KNaTaNbS6 (P1) by DFT-HSE06 (remark: doubtful: it includes the strain energy of another functional's geometry) -> energy relative to the composition-weighted average of KNaNb$_{2}$S$_{6}$ and KNaTa$_{2}$S$_{6}$ in their Cm forms -0.967 meV per atom